Zr10Al9C16 (P6_3mc) by r²SCAN → net moment 0.00 μB per atom
V5C4 (I4/m) by GGA-PBEsol → bulk modulus 251 GPa
Cs2Mg3Te4 (Ibam), temperature: 300 by Boltzmann equation in PET-MAD, on a structure that the potential relaxed and DFT didn't → share of the lattice thermal conductivity that is tunnelling between modes at 300 K by the Boltzmann equation in a learned potential 17.20 %, share of the heat-carrying phonons' scattering that is by four-phonon collisions at 300 K by the Boltzmann equation in a learned potential 16.7 %, free path beyond which half of the heat is carried at 300 K by the Boltzmann equation in a learned potential 8.3 nm, lattice thermal conductivity along a at 300 K by the Boltzmann equation in a learned potential 0.76 W/(m K), lattice thermal conductivity along b at 300 K by the Boltzmann equation in a learned potential 0.66 W/(m K), lattice thermal conductivity along c at 300 K by the Boltzmann equation in a learned potential 0.42 W/(m K)
distrontium cerate (Sr2CeO4) (Pnma) by r²SCAN → bulk modulus 37 GPa
LiGaGe2Si5As2 (P1) by r2SCAN+rVV10 → bulk modulus 67 GPa
ZnHf2S4 (Fd-3m) by r²SCAN → computed band gap 0.00 eV
cadmium polonide (CdPo) (F-43m), temperature: 300 by Boltzmann equation in PET-MAD, on a structure that the potential relaxed and DFT didn't → share of the lattice thermal conductivity that is tunnelling between modes at 300 K by the Boltzmann equation in a learned potential 1.46 %, share of the heat-carrying phonons' scattering that is by four-phonon collisions at 300 K by the Boltzmann equation in a learned potential 46.8 %, free path beyond which half of the heat is carried at 300 K by the Boltzmann equation in a learned potential 268.5 nm, lattice thermal conductivity along a at 300 K by the Boltzmann equation in a learned potential 5.79 W/(m K), lattice thermal conductivity along b at 300 K by the Boltzmann equation in a learned potential 5.79 W/(m K), lattice thermal conductivity along c at 300 K by the Boltzmann equation in a learned potential 5.79 W/(m K)
Y2Te7 (Cmcm) by r2SCAN, from the optical spectrum → plasma energy of the free electrons 6.00 eV
La2ZnO4 (Pnma) by HSE → lattice thermal conductivity along a at 300 K by the Boltzmann equation in HSE06 3.57 W/(m K), lattice thermal conductivity along b at 300 K by the Boltzmann equation in HSE06 4.33 W/(m K), lattice thermal conductivity along c at 300 K by the Boltzmann equation in HSE06 2.62 W/(m K), free path beyond which half of the heat is carried at 300 K by the Boltzmann equation in HSE06 54.0 nm, mean lattice thermal conductivity with one isotope of each element at 300 K by the Boltzmann equation in HSE06 3.52 W/(m K), share of the heat-carrying phonons' scattering that is by four-phonon collisions at 300 K by the Boltzmann equation in HSE06 7.4 %
gallium monoxide (GaO) (Imm2) by r²SCAN → volume 15.3 Å³ per atom
nickel dioxide (NiO2) (Pnma) by r2SCAN+U+rVV10 → bulk modulus 177 GPa
Mg3BiSb5 (I212121) by r2SCAN+rVV10 → density 5.30 g/cm³, energy above competing phases 62 meV/atom, cohesive energy 2.66 eV/atom
FeIrSb5Te (C2/m), temperature: 300, grain: 50 by Boltzmann equation in the hybrid HSE06 → mean width of the phonons, as a share of their frequency, at 300 K by the Boltzmann equation in HSE06 0.30 %, share of the lattice thermal conductivity that is tunnelling between modes at 300 K by the Boltzmann equation in HSE06 0.58 %
ScNb2N2H (P-3m1), (01-12) surface by r²SCAN → work function 2.94 eV
Sc4TiO8 (Amm2) by r²SCAN → density 3.53 g/cm³, cohesive energy 7.05 eV/atom
PtGaIrTeS2 (P21), (10-1) surface by r²SCAN → surface energy 0.75 J/m²
Ti5CS4 (R-3m), spin-orbit: if heavy by r²SCAN → resistivity at 300 K of a square wire 8 nm wide in r2SCAN, with any correction for spin-orbit coupling 60.9 μΩ cm
monoclinic GaAlO3, temperature: 300 by Boltzmann equation in the hybrid HSE06 → mean lattice thermal conductivity at 300 K by the Boltzmann equation in HSE06 25.66 W/(m K), lattice thermal conductivity in HSE06 at 300 K in the worst direction 19.4 W/(m K), ratio of the best direction's lattice thermal conductivity to the worst's at 300 K by the Boltzmann equation in HSE06 1.79, mean width of the phonons, as a share of their frequency, at 300 K by the Boltzmann equation in HSE06 0.95 %, share of the lattice thermal conductivity that is tunnelling between modes at 300 K by the Boltzmann equation in HSE06 1.12 %
NaBi4Mg2O4F9 (Cc) by HSE → computed least direct gap 4.44 eV, density 7.07 g/cm³, energy above competing phases 6 meV/atom
rubidium disilicate (Rb2Si2O5) (C2/c) by r²SCAN → density 3.35 g/cm³, energy above competing phases 22 meV/atom, cohesive energy 5.49 eV/atom [experiment: Rb2Si2O5 (amorphous): density 3.275 g/cm³]
ZrSnSi2Se6 (P-31c), start: r²SCAN, carriers: holes by G₀W₀@r2SCAN → hole mass by G0W0, in the lightest direction 0.78 mₑ, hole mass by G0W0, in the heaviest direction 2.06 mₑ, assured density-of-states mass of the holes by G0W0 4.61 mₑ, complexity factor of the holes by G0W0 12.3, assured complexity factor of the holes by G0W0 11.8
MgP4Te (Pc), gap: HSE06, wavelength: 589, thickness: 500 by r2SCAN+rVV10 with independent particles and HSE06's gap → spread of the onset of absorption between polarisations 1.55 eV, absorption coefficient at 589 nm 3.36 per μm, limiting solar efficiency of a film 500 nm thick 22.9 %, electronic permittivity by independent particles 8.47
MgNb2O4 (Pnnm) by r²SCAN → net moment 0.00 μB per atom
AgCuO2 (P6_3/mmc) by r2SCAN+U → free path beyond which half of the heat is carried at 300 K by the Boltzmann equation in r2SCAN+U 54.1 nm, share of the heat-carrying phonons' scattering that is by four-phonon collisions at 300 K by the Boltzmann equation in r2SCAN+U 13.9 %
K2ZnSiS4 (001) surface (Fddd) by r²SCAN → ionization potential 5.05 eV
NaSbSe2 (P3_112), carriers: both by HSE06 with spin-orbit coupling where it matters, averaged at 300 K, over all directions → mean hole mass in HSE06 1.59 mₑ
Mn2FeO3 (P2) by r2SCAN+U → volume 10.7 Å³ per atom
Y7ZrW4N16 (02-1) surface (P-1) by r²SCAN → ionization potential 2.70 eV
α-manganese(II) telluride (P6_3/mmc) by r2SCAN+rVV10 → free path beyond which half of the heat is carried at 300 K by the Boltzmann equation in r2SCAN 6.7 nm, share of the heat-carrying phonons' scattering that is by four-phonon collisions at 300 K by the Boltzmann equation in r2SCAN 14.0 %
LiGaTi2O6 (C2/m) by DD-r2SCANH with spin-orbit coupling → excess of the least direct gap over the band gap by DD-r2SCANH 0.24 eV
Li2MgGa (P4/nmm) by r²SCAN → least plasma energy over polarisations 6.22 eV, ratio of the second-greatest to the greatest of the three principal plasma energies 1, share of sunlight that a flat surface absorbs 33 %, transmittance of daylight through a film 10 nm thick 31 %, plasmonic quality −ε1/ε2 at 633 nm 0.00, reflectance at 633 nm 22 %
Rb4Au3Br (P4/mmm) by a model fitted to full electron-phonon transport (PBEsol, on bands fitted to HSE06's, with spin-orbit coupling) → best power factor with holes, as a mean over directions, by a model fitted to full matrix elements 2.6 μW/(cm K²)